[PBEsol] Ga2Ca4N (space group I4_1/amd, no. 141): incompressibility = 49 GPa
[PET-MAD-S 1.6 (machine-learned potential)] KFr2I3 (space group P-3m1, no. 164): incompressibility = 10 GPa
[PBEsol] AgPd2Sc4 (space group R-3m, no. 166): incompressibility = 92 GPa
[r2SCAN] ordered CdSe0.25Te0.5S0.25 (space group Pm, no. 6): incompressibility = 46 GPa
[r2SCAN+D3(BJ)] CdHgV2O6 (space group P1): incompressibility = 55 GPa
[EAM (force field)] FeCoPt6 (space group Fm-3m): incompressibility = 279 GPa
[PET-MAD-S 1.6+D3(BJ) (machine-learned potential)] GaLaTeS (space group Pm, no. 6): incompressibility = 47 GPa
[PBEsol] HfWO4 (space group Cmmm): incompressibility = 251 GPa
[PBEsol] Al3AgAs2Se2 (space group P-4m2, no. 115): incompressibility = 66 GPa
[PBEsol] ordered BaGeAs1.5P0.5 (space group C2, no. 5): incompressibility = 45 GPa
[PET-OMAD-S (machine-learned potential)] Al4PtCuMo8Nb2 (space group Cm, no. 8): incompressibility = 202 GPa
[MACE-MPA-0 (machine-learned potential)] MnAgIn2Se2S2 (space group Fmm2): incompressibility = 41 GPa
[SevenNet-0 (machine-learned potential)] SnTi2Ca2O8 (space group C2/m, no. 12): incompressibility = 114 GPa
[r2SCAN] chalcopyrite SnMgAs2 (space group I-42d, no. 122): incompressibility = 54 GPa
[PET-MAD-S 1.6 (machine-learned potential)] PbGeSi7C (space group Pm, no. 6): incompressibility = 83 GPa
[PBEsol] Ru5Pt2 (space group Immm): incompressibility = 324 GPa